DFT results

Ca$_2$CeO$_2$F$_4$ (P$\bar{3}$m1, #164) | r2SCAN+rVV10 | volume 13 Å³/atom
YPd2Ga (Fm-3m) | DFT-r2SCAN | volume 18 Å³/atom